DFT results

With r²SCAN, we obtain for Ag substituting for Mg in MgHgSe2 (I-42d) (1 in 10) a substitution energy of 3.47 eV.

With HSE03, we obtain for the Pb2CdSn2S5(11-20) surface (R-3m, No. 166) (8.1 Å film) an ionization energy of 4.88 eV.

Calculations on the point defect Al_Fe in awaruite (Ni3Fe) (1 in 8) with r²SCAN yield a substitution energy of -1.12 eV.

With GGA-PBEsol, we obtain for CsK2Br3 (Immm, No. 71) an enthalpy of formation of -1.85 eV atom⁻¹.

With r²SCAN, we obtain for the point defect Va_Mn^0 in TaNbMoMn (F-43m, No. 216) (32-atom cell) a DOS near EF (about ±0.4 eV) of 0.734 states/eV per atom.

With GGA-PBEsol, we obtain for the point defect Va_Al^0 (site 2 of 3) in Ga2Al3N4P (R3m, No. 160) (30-atom cell) (remark: doubtful: it relaxed to a cell whose proportions differ from the given one's by over 8%) a DOS near EF (about ±0.4 eV) of 0.074 states/eV per atom.

Calculations on PtSe4 (P21/c) with HSE06+D3(BJ) (remark: doubtful: it includes the strain energy of another functional's geometry) yield an enthalpy of formation of -0.19 eV atom⁻¹.

Calculations on Sc substituting for Sb in SnSb2Te4 (R-3m) (1 in 8) with r²SCAN+rVV10 yield a substitution energy of -3.18 eV.